Simulation summary

| Compound | Space group | Case | Functional | Remark | Result |
|---|---|---|---|---|---|
| PbGeCO | P3m1 | - | rev-vdW-DF2 | - | volume 16.2 Å³/atom |
| CaSe3 | Pmm2 | - | PBE+D3(BJ) | - | formation energy -0.90 eV/atom |
| hexagonal Al1 C2 Cd1 Zr4 | P-6m2 | - | DFT (LDA) | doubtful: it includes the strain energy of another functional's geometry | formation energy -0.66 eV/atom |
| InGa3O6 | R3 | +2.4% uniaxial strain along [0001] | DFT-PBE | - | lattice constant a 5.163 Å; lattice constant c 14.21 Å; density 6.375 g/cm³; mean distance to the nearest neighbour 1.978 Å; shortest distance from In to its first shell of neighbours 2.118 Å; longest distance from In to its first shell of neighbours 2.290 Å |